Crystal	Symmetry	Functional	Remark	Excess enthalpy over a mechanical mixture of R$\bar{3}$ ZnSnO$_{3}$ and R$\bar{3}$ ZnGeO$_{3}$ [meV atom⁻¹]
Zn2SnGeO6	R3	r²SCAN	doubtful: it includes the strain energy of another functional's geometry	11.48